Simulation summary

orthorhombic intermetallic Sr₂NiRuIn₄ in Amm2 was studied in DFT (r2SCAN), where its density of states at the Fermi level equals 0.59 per eV per atom.